When HfIr₆Nb in P4/mmm is calculated with r2SCAN meta-GGA, the shear modulus G is 199 GPa, the elastic modulus (E) is 494 GPa, the Poisson coefficient is 0.24, the density ρ is 19.6 g cm⁻³, the bulk modulus B is 320 GPa and the universal elastic anisotropy (AU) is 0.37.
When BaCu₂Zn in R-3m is calculated with r2SCAN meta-GGA, the spectral reflectance R(λ) at 450 nm is 54 %, the spectral reflectance R(λ) at 550 nm is 61 %, the spectral reflectance R(λ) at 633 nm is 65 % and the spectral reflectance R(λ) at 650 nm is 64 %.
We ran r2SCAN meta-GGA on Al₂SnY₅ in I4/mcm and found that its (ρλ)_max (worst transport axis) is 52.2 ×10⁻¹⁶ Ω m² and its current spin polarization is 13 %.
We ran r2SCAN meta-GGA on Sr2ZnSbO6 in R-3 and found that its net μ_spin (SOC) is 0.99 μB per formula unit.
When C₈H₂₄Cl₄N₂Pb in Cmc2₁ is calculated with r²SCAN+rVV10, the average N Bader charge is -1.14 e, the average H Bader charge is 0.13 e, the average Pb Bader charge is 1.32 e, the average C Bader charge is 0.08 e and the average Cl Bader charge is -0.73 e.
We ran r2SCAN meta-GGA on AsHNa₂Zn in P2₁/m and found that its electron effective mass mn* (density of states) is 0.79 m₀, its effective density of states at the conduction band edge at 300 K is 1.7e+19 per cm³, its energy separation to the next conduction band is 0.12 eV, its valence-band hole effective mass is 0.41 m₀, its hole density-of-states effective mass is 1.7 m₀ and its effective DOS Nv (T = 300 K) is 5.6e+19 per cm³.
When InLa₂OY in P4/mmm is calculated with r²SCAN+rVV10, the Vzz(In) is -4.29 ×10²¹ V/m², the η of the EFG at In is 0.00, the size of the In NMR quadrupolar coupling CQ is 80.0 MHz, the highest nuclear quadrupole resonance frequency of indium is 13.3 MHz, the Vzz(O) is 0.67 ×10²¹ V/m² and the η of the EFG at O is 0.00.
When AlB₂Co₅Mg₂ in P4/mbm is calculated with r2SCAN meta-GGA, the Bader volume averaged over Mg sites is 4.9 Å³, the Bader volume averaged over Co sites is 14.6 Å³, the Bader volume averaged over Al sites is 6.2 Å³ and the Bader volume averaged over B sites is 8.2 Å³.
We ran r2SCAN meta-GGA on GaO₆RuSb in P4₂nm and found that its theoretical direct band gap is 0.93 eV and its theoretical Eg^SOC is 0.82 eV.
We ran r2SCAN meta-GGA on Ga₇In₁₂Mg in R-3 and found that its intraband plasma frequency is 5.56 eV, its root-mean-square Fermi velocity is 8.47 ×10⁵ m/s, its ρ·λ is 14.4 ×10⁻¹⁶ Ω m², its smallest principal plasma frequency is 5.36 eV, its largest principal plasma frequency is 5.65 eV and its ρ0λ along the best axis is 14.1 ×10⁻¹⁶ Ω m².
When C₁₂H₁₂CuN₁₀O₂ in P2₁/c is calculated with r²SCAN+rVV10, the energy above the convex hull is 246 meV/atom, the E_coh per atom is 4.89 eV per atom and the density ρ is 1.84 g cm⁻³.
When ScZrCoRu in P4mm is calculated with r2SCAN meta-GGA, the intraband plasma frequency is 4.22 eV, the root-mean-square Fermi velocity is 5.81 ×10⁵ m/s, the ρ·λ is 16.7 ×10⁻¹⁶ Ω m², the smallest principal plasma frequency is 4.16 eV, the largest principal plasma frequency is 4.34 eV and the ρ0λ along the best axis is 15.4 ×10⁻¹⁶ Ω m².
We ran r2SCAN meta-GGA on RhPtGe2 in Pmc21 and found that its unscreened Drude plasma energy is 3.85 eV, its minimum Drude plasma frequency over polarization directions is 2.77 eV, its first (lowest) plasmon energy is 19.32 eV, its absorptance averaged over the solar spectrum in the opaque limit is 50 %, its T_vis of a 10 nm film is 20 % and its hyperbolic window width is 0.15 eV.
When AgAuSr₂ in Pmc2₁ is calculated with r2SCAN meta-GGA, the shear modulus G is 17.2 GPa, the elastic modulus (E) is 44.8 GPa, the Poisson coefficient is 0.30, the density ρ is 6.57 g cm⁻³, the bulk modulus B is 36.6 GPa and the universal elastic anisotropy (AU) is 0.30.
We ran r²SCAN+rVV10 shifted to the HSE06 gap on Ca3Te2Se in P-3m1 and found that its long-wavelength refractive index is 2.38, its optical dielectric constant is 5.64, its 589 nm refractive index is 2.53, its birefringence Δn at long wavelengths is 0.003, its 589 nm birefringence is 0.001 and its direct optical absorption onset E_onset at 1 μm⁻¹ is 3.35 eV.
We ran r2SCAN meta-GGA on Y2Mg3Cu2 in C2/m and found that its average volume per atom is 21.8 A^3/atom.